Computed values

## cubic Sc$_{3}$InO (Pm$\bar{3}$m), +1.5% strain applied along the [111] axis
OFR2 results
DOS within ~0.2 eV of E$_{F}$: 0.673 states/eV per atom
strain energy E$_{s}$: 1.946 meV per atom
axial stress under uniaxial loading (tensile positive): 2.515 GPa